First-principles data

With HSE06 hybrid DFT, we obtain for TlRu2Sc3 (P4/mmm) (lattice parameters set to Sc3Ru2Al values) (remark: without LO-TO splitting) a highest phonon wavenumber at q = 0 (without LO–TO splitting) of 351 1/cm.
Calculations on Ca4N2HCl (R-3m) with r2SCAN meta-GGA yield a static dielectric constant ε_0 of 13.8.
Calculations on hexagonal close-packed vanadium with GAM yield an electronic density of states near the Fermi level (within about 0.2 eV) of 1.925 states/eV per atom, a mean Fermi velocity ⟨v_F⟩ of 2.849 10⁵ m/s and an E − E_bcc of 261.9 meV/atom.
With r2SCAN meta-GGA, we obtain for Sr2MgH6 (P-3m1) a cell volume per atom of 12.1 Å3/atom.